Computed values

amorphous indium gallium zinc oxide with an atomic ratio of In:Ga:Zn = 2:1:1, O atom (bonded to 1 In, 2 Ga and 1 Zn; to 2 Ga and 1 Zn without the defect; 3.22 Å from the defect) at an O vacancy holding two H (charge +2; as one H on metal and a hydroxyl; the missing O was bonded to 2 Ga and 1 Zn; nearest metals Ga at 1.8 Å, Ga at 1.9 Å, Zn at 2.1 Å, Ga at 2.5 Å and Ga at 3.7 Å) by HSE06 on r2SCAN geometries (remark: such values missed their lab check; a learned potential made the glass) -> C_Q (e²qQ/h) of ¹⁷O -3.72 MHz
wurtzite-structure AlN containing 16.7 at.% magnesium and 8.33 at.% tantalum relative to total cations, (0001) film biaxially strained by -2%, one Al36Mg8Ta4N48 SQS, P reversal in 48 f.u., lowest path found, path unconstrained by r2SCAN+rVV10 -> cell volume per cation at the saddle point 21.80 Å3, lattice parameter ratio c/a of the transition-state structure 1.664, calculated bandgap (at the transition state) 2.14 eV
CH4/Cu2O(111) adsorption system with a bare substrate, molecular adsorbate, areal density 0.81 nm⁻² by ωB97M-V//r2SCAN+rVV10 (remark: distant slab atoms move, so it may depend on the cell's size; the surface is metastable, as it has a lower form) -> adsorption energy (negative if bound) -0.43 eV
α-Al2O3 in R-3c, No. 167, gold at an interstitial site, N↑ − N↓ equivalent to 0 μB at q = +1 and 1 μB at q = 0, higher-lying local minimum at q = 0 by DD-r2SCAN (remark: one charge is never the lowest (negative U); it has rearranged away from the named sites) -> mass-weighted structural difference ΔQ = (Σ m_i ΔR_i²)^½ between charge states +1 and 0 4.60 amu^½ Å, largest atomic displacement between the +1 and 0 charge states 0.44 Å
cluster of 3 Sb atoms on Mo(110), most stable isomer not lying flat on the surface by r2SCAN+rVV10 -> min. d(Sb–Sb), intracluster 2.76 Å, closest contact with a surface Mo atom 2.66 Å, Bader charge transfer from the cluster to the support (positive when the cluster loses electrons) -0.69 e, cluster-projected net spin moment, Hirshfeld scheme 0.0 μB, E_adh (vs. isolated cluster at its as-adsorbed geometry, positive if bound) 6.56 eV
gaseous MoCl3I, name: trichloroiodomolybdenum by B2GP-PLYP-D3(BJ)//ωB97X-D3(BJ) (remark: not checked against measurements) -> vertical ionization energy 8.21 eV, AIE 8.21 eV, AEA 2.67 eV
non-crystalline SiO2 on the (-201) plane of beta-phase Ga2O3, Si atom (bonded to 4 O at 1.61 to 1.64 Å; 5.1 Å into the amorphous SiO2 from the interface) in a stack by HSE06 (remark: one small model of the interface) -> ground-state Si partial charge from intrinsic atomic orbitals 1.85 e
cubic AlP, carbon at the phosphorus position, charge state -1, free-carrier scattering neglected, defect concentration 1 × 10²⁰ cm⁻³ by PBEsol (partly with r2SCAN force constants) + T-matrix and Boltzmann transport (remark: the same calculation in r2SCAN missed its lab check on dopants that give free carriers) -> mean inverse phonon lifetime at 1 THz from the defect mass difference alone 0.020 ns⁻¹, mean inverse phonon lifetime at 1.5 THz from the defect mass difference alone 0.11 ns⁻¹, mean inverse phonon lifetime at 2 THz from the defect mass difference alone 0.37 ns⁻¹, mean inverse phonon lifetime at 3 THz from the defect mass difference alone 3.0 ns⁻¹, mean inverse phonon lifetime at 4 THz from the defect mass difference alone 13 ns⁻¹, mean inverse phonon lifetime at 6 THz from the defect mass difference alone 34 ns⁻¹
amorphous InGaZnO4 cooled from the melt at 270 K/ps, In atom (bonded to 5 O and 1 H; to 6 O without the defect; 1.97 Å from the defect) at an O vacancy holding one H (charge +1; as H on metal; the missing O was bonded to 2 In and 2 Ga; nearest metals Ga at 1.8 Å, In at 2.1 Å, Ga at 2.3 Å, In at 2.5 Å and In at 3.6 Å) by r2SCAN (remark: such values missed their lab check, which had only other elements; a learned potential made the glass) -> ¹¹⁵In C_Q 104 MHz, EFG asymmetry parameter η 0.80
[GeF5(H2O)]- (solvent: water), octahedral, S = 0 by B3LYP-D4/C-PCM with no outer waters -> min. bond length (Ge-F) 1.800 Å, longest Ge–F bond length 1.814 Å, Ge–OH₂ distance 2.073 Å
Si dangling bond back-bonded to three Si atoms near the Al2O3/Si(001) interface, 0.5 Å into the Si from interface 2, the lower (001) face of Si against Al2O3, total charge 0, reaction: Si• + HF → Si-F + H by r2SCAN (remark: one path at one site in one model; the released atom ends up bonded, not free; an end point may not be fully relaxed; not checked against measurements) -> ΔE_IS vs. DB⁰ + HF(g) -0.42 eV, ΔE_rxn (separated reactants → separated products) 0.10 eV
breakdown of Ir(C2H4)(CO)3 already adsorbed on Al/Ir-terminated IrAl(110) into Ir(CO)3* and C2H4* by harmonic transition-state theory on optB88-vdW//rev-vdW-DF2 (remark: the same calculation in rev-vdW-DF2 missed its lab check on barriers; the barrier may be too low, as DFT didn't follow the whole path; the barrier may be far too high, as the path may not begin at the reactant's lowest pose) -> log10 of the forward rate constant in s⁻¹ at 200 °C 6.8, log10 of the forward rate constant in s⁻¹ at 300 °C 8.0, log10 of the forward rate constant in s⁻¹ at 400 °C 8.9, common logarithm of the rate constant of the back reaction in s⁻¹ per site, at 300 °C and unit coverages 4.0
the gas-phase reaction RuI3 + NH3 → RuI2(NH2) + HI by r2SCAN-D4//PBE0-D3(BJ) (remark: not checked against measurements) -> reaction enthalpy ΔH_r at T = 298 K 94.0 kJ mol⁻¹
OH/RhAl(110), Al/Rh-terminated surface, A = 1.01 nm² by rev-vdW-DF2 (remark: the surface itself rearranges) -> work function of the adsorbate-covered surface at 9.9 per nm² 3.22 eV, average QTAIM (Bader) charge per adsorbate at 9.9 nm⁻² -0.84 e, work function of the adsorbate-covered surface at 11.9 per nm² 2.90 eV, average QTAIM (Bader) charge per adsorbate at 11.9 nm⁻² -0.84 e, work function of the adsorbate-covered surface at 13.8 per nm² 3.06 eV, average QTAIM (Bader) charge per adsorbate at 13.8 nm⁻² -0.82 e
gas-phase dissociation SiF2(NMe2) → SiF2 + NMe2 by PBE0-D3(BJ)//ωB97X-D3(BJ) (remark: not checked against measurements) -> bond strength (BDE, 0 K) 2.12 eV
NiAs-type IrSb, structure optimized with r2SCAN by HSE06 + Boltzmann transport with a constant relaxation time (remark: the same calculation in r2SCAN missed its lab check on Hall coefficients for a constant mean free path; the lattice has imaginary phonons at 295 K in one or more functionals; a component's sign depends on the scattering that is assumed) -> ordinary R_H at 295 K (H ∥ a, low-field limit, negative if electron-like) 0.621 ×10⁻¹⁰ m³/C, ordinary Hall resistivity per unit field ρ_H/B at 295 K for weak B along c (negative for electron-like conduction) 1.80 ×10⁻¹⁰ m³/C, directionally averaged low-field Hall coefficient R_0 at T = 295 K 1.01 ×10⁻¹⁰ m³/C
a-In-Ga-O (cation ratio In:Ga = 1:2), O atom (bonded to 3 Ga; 3.20 Å from the defect) at interstitial H (charge +1; as a hydroxyl; nearest metals Ga at 2.4 Å, Ga at 2.5 Å, In at 2.6 Å, In at 2.9 Å and In at 3.1 Å) by HSE06 on r2SCAN geometries (remark: such values missed their lab check; a learned potential made the glass) -> C_Q (e²qQ/h) of ¹⁷O 6.48 MHz
amorphous indium gallium zinc oxide with an atomic ratio of In:Ga:Zn = 4:2:3, 96 O atoms, pristine structure from quench run 1 by HSE06 on r2SCAN geometries (remark: such values missed their lab check; a learned potential made the glass) -> mean absolute ¹⁷O quadrupolar coupling constant C_Q over all sites 3.46 MHz, mean absolute value of C_Q (e²qQ/h) for ¹⁷O at the 37 sites bound to 3 metal centres 4.87 MHz, mean absolute value of C_Q (e²qQ/h) for ¹⁷O at the 59 sites bound to 4 metal centres 2.58 MHz
clean Ru(0001), loss peak (mostly the umbrella of CH3 bonded to three Ru) in the infrared difference spectrum (after less before, reacting groups only, field normal to the surface, 20 cm-1 line width) of the step Me* + H* → CH4 (earlier: CH4 dissociates at a bond to H), simulation cell of 1.0 nm² by r2SCAN+rVV10 (remark: such values missed their lab check in r2SCAN+rVV10; the product may have lower forms) -> vibrational frequency in the harmonic approximation 1204 cm^-1
alpha-quartz SiO2 in P3221, No. 154, complex formed by tin at the silicon position and hydrogen at an interstitial site, charge state 0, total spin 1/2, approximate point group C1 by DD-PBE0 on HSE06 geometries -> summed spin population Σρ(H) 0.00 electrons, summed spin population Σρ(O) 0.48 electrons, summed spin population Σρ(Si) 0.01 electrons, summed spin population Σρ(Sn) 0.51 electrons
O vacancy occupied by two H in amorphous In-Ga-Zn oxide with In:Ga:Zn = 1:2:1, averaged over sites by DD-PBE0 + transition-state theory with r2SCAN prefactors (remark: a learned potential made the glass; not checked against measurements; a larger cell would probably lower r2SCAN's barrier at some sites) -> log10 of the rate per second for two metal-bound H converting to H2, lowest-barrier path, charge 0, at 100 °C -4.2, log10 of the rate per second for two metal-bound H converting to H2, lowest-barrier path, charge 0, at 250 °C 0.7, log10 of the rate per second for two metal-bound H converting to H2, lowest-barrier path, charge 0, at 400 °C 3.4
Si(NH2)2(OH)-NHSiH3 + H2O reaction in aqueous solution (H2PO4⁻-assisted Si–N cleavage, silicon nitride cluster model), with 3 extra explicit water molecules and 1 M etchant, via an associative route by r2SCAN-D4/SMD//B3LYP-D4 (remark: this method missed its lab check; the change with temperature is unreliable; probably overstates the barrier, as another protonated group would leave first; ωB97M-V's Si-N barriers are far below those from measured etch rates) -> log10(k_Eyring/s⁻¹) per bond at 80 °C with 1 mol/L etchant 6.0, log10(k_Eyring/s⁻¹) per bond at 160 °C with 1 mol/L etchant 7.1
amorphous indium gallium zinc oxide with an atomic ratio of In:Ga:Zn = 5:1:6, O atom (bonded to 1 In and 3 Zn; 3.47 Å from the defect) at an O vacancy holding two H (charge +2; as one H on metal and a hydroxyl; the missing O was bonded to 2 In and 1 Ga; nearest metals Ga at 1.7 Å, In at 2.1 Å, Zn at 3.2 Å, In at 3.3 Å and Zn at 3.4 Å) by LAK on r2SCAN geometries (remark: such values missed their lab check; a learned potential made the glass) -> C_Q (e²qQ/h) of ¹⁷O 2.66 MHz
gaseous Ru(allyl)I⁺, doublet, cation of: (allyl)iodoruthenium by r2SCAN-D4//ωB97X-D3(BJ) (remark: a ground state's spin is unsure) -> relative electronic energy of the quartet state (doublet = 0) -0.13 eV
a free-standing (101) film of 6 cation layers cut from tetragonal (P42/nmc) HfO2, indexed on a 3.6 × 3.6 × 5.2 Å cell, bare, doped with 1 Ca for Hf and 1 O vacancy per 45 Å² cell, dopants in the second cation layer by LDA on r2SCAN+rVV10 geometries (remark: the same calculation in r2SCAN+rVV10 missed its lab check; the doped film is only metastable; the doped film is only metastable with the dopants in the middle) -> segregation energy from the film's middle (negative if favorable) -0.844 eV per Ca
P21/c HfO2 with 6.25% of the cations replaced by Ti, epitaxial constraint: polar phase (001), biaxial strain -2%, orientation of lowest energy for this phase, 1 SQS, Hf30Ti2O64 by r2SCAN+rVV10 -> mass density ρ 10.186 g/cm^3, effective polar optical phonon frequency 359 cm^-1
gas-phase reaction Co(nacnac)2 → Co(nacnac) + nacnac, nacnac: N,N'-dimethyl-2,4-pentanediiminato by ωB97M(2)//PBE0-D3(BJ) (remark: not checked against measurements) -> bond dissociation energy at 298 K (as an enthalpy) 411.7 kJ mol⁻¹
bond scission in Mo(CO)3* to give Mo(CO)2* and CO* on a β-Mo2N(001) slab terminated by Mo and N atoms by optB88-vdW//rev-vdW-DF2 (remark: this method puts whole depositions too far uphill; the surface itself rearranges) -> reaction energy with each species adsorbed separately -0.58 eV
gas-phase reaction CoCp(CO) + Si(NH2)(OSiH3)3 → CoH(NHSi(OSiH3)3)Cp(CO), second reactant: a molecular model of an amino group on oxide; surface modeled: silicon oxynitride by PW6B95-D3(BJ)//ωB97X-D3(BJ) (remark: not checked against measurements) -> enthalpy of the singlet transition state relative to the separated reactants at 298 K 78.3 kJ mol⁻¹
W substituting for Zr at the 180° domain wall on (010) in ferroelectric orthorhombic (Pca2_1) ZrO2, defect of charge +2 at (0, 0, 0) in paraelectric parent coordinates, one per 54 Å² of Pbca-like wall, tetragonal pattern inverted, polar layers unshifted by r2SCAN+rVV10 (remark: not checked against measurements; uncorrected for its images' field, which can attract the wall) -> domain-wall binding energy of the defect (positive = bound) -0.010 eV, magnitude of the energy change of the defect from one domain to the other 0.001 eV
gaseous ZrEtCl, name: chloro(ethyl)zirconium by ωB97M-V//ωB97X-D3(BJ) (remark: not checked against measurements; a ground state's spin is unsure) -> vertical ionization energy 6.38 eV, AIE 6.28 eV, E(neutral) − E(anion) with both at the neutral equilibrium geometry 0.73 eV, AEA 0.88 eV
V_N at a (11-20) 180° domain wall in wurtzite AlN, armchair inversion domain wall, charge state q = +3, areal defect density 1/(107 Å²), flat-wall motion by HSE06 on r2SCAN+rVV10 geometries (remark: not checked against measurements) -> intrinsic domain-wall motion barrier (no defect) for the same wall area 2.017 eV